## gas-phase abstraction Ni(tmeda)Cl2 + CH3 → Ni(CH3N(CH3)CH2CHN(CH3)CH3)Cl2 + CH4, tmeda: tetramethylethylenediamine
ωB97X-D3(BJ) results
remark: spin-contaminated
q_Hirshfeld(Ni) in product 1: 0.19 e